Task: estimate the GGA-PBEsol result for a neutral Co vacancy (site 2 of 5) in Co7Ni5 (space group Pmm2) (36-atom cell).
Answer: D(E) averaged from about 0.4 eV below to about 0.4 eV above E_F 1.178 states/eV per atom, spin polarisation of the electronic states near the Fermi level -63.52 %, net spin magnetization integrated over the cell 42.81 μB and max. atomic spin moment m_s 1.740 μB

Task: estimate the rMS-RPBEl result for Ni5 Sc1 (space group P6/mmm).
Answer: D(E) averaged from about 0.4 eV below to about 0.4 eV above E_F 0.937 states/eV per atom, spin polarisation of the electronic states near the Fermi level -38.09 % and max. atomic spin moment m_s 0.453 μB

Task: estimate the LDA result for Fe substituting for Al in B2 CoAl (space group Pm-3m) (1 in 16).
Answer: D(E) averaged from about 0.4 eV below to about 0.4 eV above E_F 0.588 states/eV per atom, spin polarisation of the electronic states near the Fermi level -4.97 %, net spin magnetization integrated over the cell 4.893 μB and max. atomic spin moment m_s 2.657 μB

Q: What does vdW-DF3-opt1 give for a lead dopant on a gallium site in Ga1 Ir1 Sc1 (space group Pnma) (1-in-8 replacement)?
A: The D(E) averaged from about 0.4 eV below to about 0.4 eV above E_F is 0.532 states/eV per atom.

Q: What does r²SCAN give for a neutral Ag-on-Zn antisite in Ag3ZnAl6 (space group P-3m1) (40-atom cell)?
A: The D(E) averaged from about 0.4 eV below to about 0.4 eV above E_F is 0.301 states/eV per atom.

Q: What does r2SCAN+SOC give for Al4 Mo1 Nb1 Pt2 (space group Pmm2)?
A: The D(E) averaged from about 0.4 eV below to about 0.4 eV above E_F is 0.602 states/eV per atom.

Q: What does r²SCAN give for neutral antisite platinum on the iron sublattice in Fe1 Ni5 Pt2 (space group Cmmm) (simulation box of 32 atoms)?
A: The D(E) averaged from about 0.4 eV below to about 0.4 eV above E_F is 0.942 states/eV per atom, the spin polarisation of the electronic states near the Fermi level is -65.44 %, the net spin magnetization integrated over the cell is 28.79 μB and the max. atomic spin moment m_s is 3.308 μB.

Q: What does r2SCAN+SOC give for a neutral copper vacancy (next to 4 Al, 4 Cu and 4 Nb) in Al3 Cu3 Nb1 Ta1 (space group P4mm) (simulation box of 32 atoms)?
A: The D(E) averaged from about 0.4 eV below to about 0.4 eV above E_F is 0.508 states/eV per atom.

Task: estimate the GGA-PBEsol result for a neutral vanadium vacancy in K1 Sb5 V3 (space group P6/mmm) (simulation box of 27 atoms).
Answer: D(E) averaged from about 0.4 eV below to about 0.4 eV above E_F 0.570 states/eV per atom

Task: estimate the r2SCAN+SOC result for a silver dopant on a palladium site in B2 PdCu (1-in-16 replacement).
Answer: D(E) averaged from about 0.4 eV below to about 0.4 eV above E_F 0.693 states/eV per atom

Task: estimate the r2SCAN+D3(BJ) result for a neutral selenium vacancy (site 2 of 9) in Pt5 Se9 Te1 (space group P3m1) (simulation box of 60 atoms).
Answer: D(E) averaged from about 0.4 eV below to about 0.4 eV above E_F 0.253 states/eV per atom

Task: estimate the HSE result for IrCuAl6 (space group P4/mmm).
Answer: D(E) averaged from about 0.4 eV below to about 0.4 eV above E_F 0.335 states/eV per atom

Q: What does HSE03 give for Nb1 Ru6 Ta2 Ti3 (space group I4/mmm)?
A: The D(E) averaged from about 0.4 eV below to about 0.4 eV above E_F is 0.809 states/eV per atom.

Task: estimate the r2SCAN+SOC result for a phosphorus dopant on a tellurium site in Nb5 Te4 (space group I4/m) (1-in-12 replacement).
Answer: D(E) averaged from about 0.4 eV below to about 0.4 eV above E_F 0.566 states/eV per atom

Q: What does EV93 give for ScTiCu4InGa (space group P4/mmm)?
A: The D(E) averaged from about 0.4 eV below to about 0.4 eV above E_F is 0.640 states/eV per atom.

Task: estimate the r²SCAN result for C4 Ta3 Zr1 (space group I4/mmm).
Answer: D(E) averaged from about 0.4 eV below to about 0.4 eV above E_F 0.287 states/eV per atom

Task: estimate the HSEsol result for a neutral oxygen interstitial defect in Ag1 Al1 (space group C2/m) (simulation box of 24 atoms).
Answer: D(E) averaged from about 0.4 eV below to about 0.4 eV above E_F 0.215 states/eV per atom

Task: estimate the HISS result for Al2 Mo3 W3 (space group R32).
Answer: D(E) averaged from about 0.4 eV below to about 0.4 eV above E_F 0.308 states/eV per atom

Q: What does HISS give for Bi1 Ca2 In1 N1 (space group P4/mmm)?
A: The D(E) averaged from about 0.4 eV below to about 0.4 eV above E_F is 0.157 states/eV per atom.

Task: estimate the r2SCAN+SOC result for a neutral gallium vacancy in Ga3 Ir1 Ta2 (space group P6_3/mmc) (simulation box of 36 atoms) (remark: doubtful: the average over energy may be far from the value at the Fermi level itself, and can even change the other way).
Answer: D(E) averaged from about 0.4 eV below to about 0.4 eV above E_F 0.488 states/eV per atom

Task: estimate the vdW-DF3-opt2 result for C6 Mo2 Ti3 W1 (space group C2/m).
Answer: D(E) averaged from about 0.4 eV below to about 0.4 eV above E_F 0.341 states/eV per atom

Q: What does GGA-PBEsol give for Al1 C2 V3 (space group P6_3/mmc)?
A: The D(E) averaged from about 0.4 eV below to about 0.4 eV above E_F is 0.497 states/eV per atom.

Task: estimate the HSE result for Pt substituting for Pd (next to 2 Pd, 6 Ru and 4 Ta) in Ta2Ru3Pd3 (space group Pmmm) (1 in 12).
Answer: D(E) averaged from about 0.4 eV below to about 0.4 eV above E_F 0.440 states/eV per atom

Q: What does HSE give for a mercury dopant on an aluminum site (11-fold site) in Al13 Ba7 (space group P-3m1) (1-in-26 replacement)?
A: The D(E) averaged from about 0.4 eV below to about 0.4 eV above E_F is 0.383 states/eV per atom.